DFT results

Q: What does rev-vdW-DF2 give for the band of the antisymmetric Mo-Cl stretch of Cl bonded to Mo (one mode per cell) at the reacting site before the step O-MoCl4* + H2O → O-MoCl3(OH)* + HCl (earlier: MoCl5 binds at O-H and loses Cl as HCl) on low-cristobalite SiO$_2$(101) (single-silanol coverage: 4.9 nm⁻²) (computational cell 1.6 nm² in area) (remark: such values missed their lab check in r2SCAN+rVV10; less sure, as it couples to atoms that were held)?
A: The ω$_{harm}$ is 421 cm^-1.

Task: estimate the ωB97M-V/SMD//B3LYP-D4 result for the aqueous oxidation of the Si-H bond of Si(SiH3)(NH2)(OH)-H (a cluster model of silicon with nitrogen) by HO2⁻ (3 further explicit waters, etchant at 1 mol/L, multistep oxidation) (remark: this method missed its lab check; probably too high, as this functional overestimates saddles with a long O-O bond).
Answer: electronic energy of the second transition state relative to the separated reactants (H-O forms, Si-H breaks, O-O breaks and H transfer) -10.7 kJ/mol